First-principles data

lone ruthenium atom on a free-standing one-layer 1T-HfSe₂ membrane with one missing Se atom in the top face, initial adsorption site, atom arriving from below by r2SCAN+rVV10 (remark: this method missed its lab check) → height relative to the layer mid-plane (negative below) -1.29 Å
gas-phase ion-pair formation e⁻ + SeCl(OEt) → Se(OEt)⁺ + Cl⁻ + e⁻ by r2SCAN-D4//ωB97X-D3(BJ) (remark: not checked against measurements) → 0 K thermochemical threshold energy 7.56 eV
C40 NbSi2(0001) / 7 atomic planes of Ta-terminated rock-salt TaN(111) / C40 NbSi2(0001) junction, stacking sequence from the bottom, 3:7:3 surface-cell match, coherency strain at most 0.6%, relative azimuthal rotation of close-packed rows between neighbours 17° then 17° by LAK + Landauer transport (remark: the same calculation in r2SCAN missed its lab check on sharp joins of pure metals; an idealized interface) → area-normalized resistance 4.60 fΩ m², electron reflection coefficient R (mean) 61.2 %, Landauer conductance divided by cross-sectional area 0.1331 ×10¹⁵ S/m²
Cl on O's site in amorphous In-Ga oxide (In:Ga = 3:1), at an O site originally bonded to Ga at 1.97 Å, In at 2.12 Å, In at 2.19 Å, In at 2.32 Å, Fermi level at the conduction band minimum, against ½Cl2 and ½O2 by HSE06 (relaxed in HSE06) (remark: a learned potential made the glass; not checked against measurements; one site in one model) → defect formation energy, q = +1 1.84 eV
gas-phase reaction GaMe2(OH) → GaMe2 + OH by a collision-limit estimate on CCSD(T)//PBE0-D3(BJ) (remark: not checked against measurements) → upper-bound log10 k(p→∞) at 200 °C, with k in s⁻¹ -33.3, upper-bound log10 k(p→∞) at 300 °C, with k in s⁻¹ -24.4, upper-bound log10 k(p→∞) at 400 °C, with k in s⁻¹ -18.2
oxygen interstitial near the heterointerface of an amorphous Al₂O₃ film on amorphous InGaZnO₄, amorphous InGaZnO₄ layer, 0.5 Å away from interface 1, bonded to 1 oxygen when the charge is +2, and to 2 gallium and 1 zinc when it is -2 by TASK (remark: one site in one model; the glass itself may hold the carrier; the same calculation in HSE06 missed its lab check) → ε(+2/+1) − E_VBM, a-InGaZnO₄ 0.52 eV, ε(+1/0) − E_VBM, a-InGaZnO₄ 0.64 eV
palladium adatom on free-standing single-layer 1T-SnS₂ by rev-vdW-DF2 → stable charge state at midgap Fermi level 0.00 e
amorphous InGaZnO_x (In/Ga/Zn molar ratio 1/1/2), O atom (bonded to 1 Ga and 2 Zn at 1.84 to 1.93 Å) (the higher in coupling of 2 such), defect-free, melt-quenched sample 5 by HSE06 on r2SCAN geometries (remark: such values missed their lab check; a learned potential made the glass) → ¹⁷O NMR quadrupolar coupling parameter C_Q 4.56 MHz
m-HfO₂ (111) slab in vacuum (P21/c, 5 cation layers), 4 O replaced by NH on each surface per 49 Å² cell by one-shot HSE06 on r2SCAN+rVV10 orbitals and geometries (remark: not checked against measurements; sensitive to the arrangement of H) → ionization energy shift with respect to the bare film (referenced to the bulk band edge, average of both faces) -1.71 eV
gaseous SF5, name: sulfur pentafluoride by CCSD(T)//ωB97X-D3(BJ) → adiabatic IE 9.55 eV, adiabatic EA 4.01 eV
Al(CH₃)₂ClF* + TiF₃* -> Ti(CH₃)F₃* + Al(CH₃)ClF* on Al-terminated Al₃Ti (110) by harmonic transition-state theory on r2SCAN+rVV10//rev-vdW-DF2 (remark: the same calculation in rev-vdW-DF2 missed its lab check on barriers; may include the slab's own magnetism; a lower minimum lies just before the saddle) → log10 of the forward rate coefficient in s⁻¹ per surface site at 200 °C, for unit coverages of the reactants -0.8, log10 of the forward rate coefficient in s⁻¹ per surface site at 300 °C, for unit coverages of the reactants 1.5, log10 of the forward rate coefficient in s⁻¹ per surface site at 400 °C, for unit coverages of the reactants 3.2
gas-phase reaction SnF → Sn + F by PBE0-D3(BJ) (remark: spin-orbit coupling is treated only roughly) → d_reactant(Sn-F), leaving ligand 1.949 Å, overall Wiberg-Mayer bond order between the leaving ligand and the rest of the complex 0.71, relaxed force constant of the bond that breaks 323 N/m, sum of Bader atomic charges over the leaving ligand in the reactant -0.75 e, bond snapping energy (electronic, unrelaxed fragments) 475 kJ/mol
Ni_Mo in MoSi₂(110) (tetragonal, Mo/Si termination, site depth 2.3 Å) by rev-vdW-DF2 → height of Ni relative to the top atomic plane of the clean surface -2.36 Å, Ni offset from the lattice site 0.06 Å, nearest Ni–Si separation 2.52 Å, atoms-in-molecules (AIM) charge of nickel -0.17 e, maximum relaxation distance of any host atom 0.06 Å
gaseous Zn(O2CH)⁻, singlet, rearranged, anion of: (formato)zinc by ωB97X-D3(BJ) → Hirshfeld charge of the zinc atom -0.27 e
beta-Si₃N₄, phosphorus–vacancy complex (P_Si–V_Si), charge -3, atom: N with 2 Si at 1.61 to 1.62 Å, 1.9 Å from the defect by HSE06 ΔSCF on r2SCAN geometries (remark: such values missed their lab check) → ΔE_B(N 1s) relative to the same site in the perfect lattice -4.06 eV, N 1s core-level shift with respect to the site-averaged pristine bulk value -3.96 eV
intermediate in the aqueous cleavage of the Si-O bond of Si(OSiH3)(OH)2-OSiH3 (a cluster model of SiO2) by HO2⁻ (keeping its O-O bond), 3 further explicit waters, etchant at 1 mol/L, associative path; at this point: adduct by ωB97M-V/SMD//B3LYP-D4 → bond order (Wiberg) of the Si–O linkage to the departing fragment 0.56, IAO charge on the central Si atom 1.85 e, IAO charge on the leaving O -1.03 e
indium zinc oxide (amorphous, 2 In per 1 Zn), O atom (neighbours Zn at 1.93 Å (which has 4 O), In at 2.18 Å (5 O), In at 2.22 Å (5 O), In at 2.44 Å (6 O); 2.55 Å from the defect) at interstitial H (charge -1; as H on metal; nearest metals In at 1.9 Å, In at 2.1 Å, In at 3.6 Å, In at 3.7 Å and In at 3.8 Å) by HSE06 ΔSCF on r2SCAN geometries (remark: not checked against measurements; a learned potential made the glass; usually not the lowest form at this charge; without the cell's charged background, about 0.2 eV higher per unit of positive charge) → O 1s chemical shift in binding energy, referenced to the average of all O sites in the defect-free film -0.54 eV
densified amorphous SiO2, one HF molecule, at one cell's bottleneck, in a ring of 6 Si and 6 O atoms, centred 1.8 Å from the nearest atom of the undisturbed glass, closest contact H to O 1.38 Å by r2SCAN on r2SCAN+rVV10 geometries (remark: not checked against measurements; the glass is a bond-switching model) → permeation energy barrier ΔE_perm (top of the easiest pathway through the glass, with the free gas as zero) 1.18 eV, overall diffusion barrier along the optimal minimum-energy path (MEP) through the glass, referenced to the lowest-energy site 1.48 eV
isolated neutral Cl–Fe diatomic system, lowest-energy state found, zero impact parameter, as a function of c.m. collision energy by scalar-relativistic MP2 (remark: not checked against measurements) → r_min(E = 3 eV) 1.496 Å, r_min(E = 10 eV) 1.347 Å, r_min(E = 30 eV) 1.143 Å, r_min(E = 100 eV) 0.885 Å, r_min(E = 300 eV) 0.689 Å, r_min(E = 1000 eV) 0.475 Å
wurtzite GaN (space group P6₃mc), vacancy on the gallium sublattice, charge -2, spin 1/2, about Cs symmetry, nucleus: Ga with 4 N at 1.92 to 1.95 Å, 1.93 Å from the atom with the most spin by PBEsol on HSE06 geometries (remark: the isotropic part lacks core polarization) → ⁶⁹Ga isotropic hyperfine coupling -69.8 MHz, ⁶⁹Ga anisotropic hyperfine parameter b (A∥ = a + 2b) 2.88 MHz
Al₃Sc (space group Pm-3m), phosphorus diffusing interstitially, in 1 bar PH₃ + 1 bar H₂, dilute limit assumed, compound phases excluded by PBEsol + harmonic transition-state theory on rescaled r2SCAN geometries and vibrations (remark: not checked against measurements) → log10 P (permeability in atoms/m/s, T = 100 °C) -22.9, log10 P (permeability in atoms/m/s, T = 400 °C) -2.3, log10 P (permeability in atoms/m/s, T = 800 °C) 7.3
InGaZnO₄ (space group P2/m), interstitial nitrogen, Ga and Zn ordered in rows, charge +1, spin 1, about Cs symmetry, nucleus: In with 6 O at 2.10 to 2.31 Å, 2.95 Å from the atom with the most spin by DFT-HSE06 (remark: this charge is never the stable one; the isotropic part lacks core polarization) → A(¹¹⁵In) principal value (smallest in magnitude) 17.1 MHz, intermediate-magnitude principal value of the ¹¹⁵In hyperfine tensor 17.5 MHz, ¹¹⁵In hyperfine A-tensor eigenvalue with the largest absolute value 28.1 MHz
AlEt3 adsorbed on bare TiN(111), ending in Ti, molecularly adsorbed at 1.08 per nm² by r2SCAN+rVV10 (remark: this method missed its lab check; the program warned about an electronic state; the slab's magnetism is unchecked; the slab's magnetism is probably much exaggerated; counts from the monomer, though the vapour can be largely dimers; at best metastable, as a reacted form is lower in r2SCAN+rVV10) → E_ads (negative for stable adsorption) -3.18 eV
amorphous InGaZnO_x (In/Ga/Zn molar ratio 5/1/6), O atom (bonded to 1 In and 3 Zn; 3.32 Å from the defect) at an O vacancy (charge 0; the missing O was bonded to 1 In, 1 Ga and 1 Zn; nearest metals Ga at 1.5 Å, Zn at 1.7 Å, In at 2.4 Å, Zn at 3.2 Å and In at 3.7 Å) by DFT-r2SCAN (remark: such values missed their lab check; a learned potential made the glass) → ¹⁷O NMR quadrupolar coupling parameter C_Q 1.34 MHz, EFG asymmetry parameter η 0.20